DFT results

Compound; System; Functional; Remark; Bulk energy of the parent phase with respect to monoclinic P21/c bulk [meV per cation]
unsupported (011) thin film of polar orthorhombic HfO₂ (space group Pmn21) with a thickness of 5 metal-atom layers; indexed on a 3.4 × 5.1 × 3.8 Å cell, in-plane lattice relaxed, with areas as cut, bare, faces named by its polarization as cut; one-shot HSE06 on r2SCAN+rVV10 orbitals and geometries; not checked against measurements; 136.2
T-phase (P42/nmc) ZrO₂ (112) film with 8 layers of metal ions and vacuum on both sides; indexing cell 3.6 Å × 3.6 Å × 5.2 Å, HF uptake of 1 per 37 Å² per side; r2SCAN on r2SCAN+rVV10 geometries; not checked against measurements; 79.8